Calculated properties

At the r²SCAN+rVV10 level, a Si atom (bonded to 3 O and C) of intact adsorbed Si(nPr)(OMe)3 on pristine Mo(110) (adsorbed at an areal density of 0.65/nm²) (remark: at best metastable, as a reacted form is lower) shows a minimum Si–O bond length of 1.65 Å, a longest Si-O bond distance of 1.66 Å, a Si–C bond length of 1.86 Å and a height above the topmost non-hydrogen atom of the adsorbate-free surface of 3.0 Å.

According to r²SCAN+rVV10, a surface Si atom (bonded to 3 O, and to O of the adsorbate; 0.1 Å below the adsorbate-free surface's top heavy atom) beside reacted O2 (turned into HO2 (with H from the slab, on Si)) on α-cristobalite SiO$_2$(101) with 4.9 Si-H groups per nm² (adsorbed at an areal density of 0.61/nm²) (remark: other products may be lower) has a minimum Si–O bond length of 1.61 Å, a longest Si-O bond distance of 1.62 Å and a d(Si–O_ads) of 1.65 Å.